First-principles data

NbB2 (space group P6/mmm), added Sn atom, having taken the site of one B, which it pushed off; r²SCAN; local magnetic moment on Sn 0 μB; trace of the relaxation volume tensor 31.1 Å³; d_min(Sn-B) 2.10 Å; d_min(Sn-Nb) 2.65 Å